a-InGaZnO4 with OH coverage of 6.9 nm⁻², C atom (in C6H17N2OZr; bonded to 2 H, N and C; one of 2 alike) of the adsorbed product of the step O-Zr(NEtMe)3* + H2O → O-Zr(NEtMe)2(OH)* + HNEtMe (earlier: Zr(NEtMe)4 binds at O-H and loses NEtMe as HNEtMe), adsorbate coverage of 0.86 per nm²
functional: PBEsol ΔSCF on r2SCAN+rVV10 geometries
remark: its lab check passed, but had no case like this; one small patch, and a learned potential made the glass; the surface is metastable, as it has a lower form; the product may have lower forms
C 1s XPS binding energy referred to the vacuum level of the surface before adsorption and calibrated to a single measured peak: 290.51 eV

α-cristobalite SiO2(101) surface with a single-silanol density of 4.9 nm⁻², reaction O-Sn(NMe2)3* + OH → O-Sn(NMe2)2(NMeCH2)* + H2O (hydrogen abstraction by a radical; following O-H* + Sn(NMe2)4 → O-Sn(NMe2)3* + HNMe2; the grafted Sn is bonded to one O of the surface), 1.63 nm² surface cell
functional: rev-vdW-DF2//r2SCAN+rVV10
remark: not checked against measurements; the surface has already gained unpaired spins
adsorption energy before reaction (negative if bound): -2.17 eV

the reaction NH3* → NH2* + H* on Ru(0001) precovered with 2.0 CH2CHCHCH2 per nm², 1.02 nm² cell
functional: harmonic transition-state theory on rev-vdW-DF2
remark: this method missed its lab check on clean surfaces' barriers
200 °C forward rate constant, log10(k/s⁻¹): 4.0
300 °C forward rate constant, log10(k/s⁻¹): 5.6
400 °C forward rate constant, log10(k/s⁻¹): 6.7
base-10 logarithm of the per-site reverse rate constant in s⁻¹ at 300 °C and unit coverages: 1.8

monoclinic HfO2 in P21/c, Br on O's site, charge +3, on the O site with 3 Hf at 2.04 to 2.14 Å, atom: Br with 2 O at 2.00 to 2.06 Å and 8 Hf at 2.55 to 3.51 Å, part of the defect
functional: HSE06 ΔSCF on r2SCAN geometries
remark: such values missed their lab check, which had only other elements
Br 3d core-level binding energy shift relative to substitutional Br on the O site in charge state +1: 2.35 eV

Br-terminated Si(001)-(2×1), reaction H2(g) + Br* → H* + HBr(g) (exchange with a surface group; the two bonds swap partners) at a surface Si atom, 2.36 nm² surface cell
functional: HSE06-D3(BJ)//r2SCAN+rVV10
remark: not checked against measurements
adsorption energy before reaction (negative if bound): -0.05 eV
reaction energy ΔE, separated reactants → separated products: 0.83 eV
E_rxn with the gaseous product still adsorbed, relative to the separated reactants: 0.62 eV
energy required to desorb the gaseous product: 0.21 eV

Mo(110), with half a layer of O in threefold hollows (2×1), full inhibitor layer of butanethiol (bound by BuSH → C4H9S* + ½ H2), 1.82 nm² cell, 5.0 molecules per nm²
functional: rev-vdW-DF2//r2SCAN+rVV10
remark: r2SCAN+rVV10 missed its lab check on layers' densities and losses
mean per-molecule reaction energy (ΔE): -1.67 eV
re-adsorption reaction energy of the least strongly bound molecule: -1.41 eV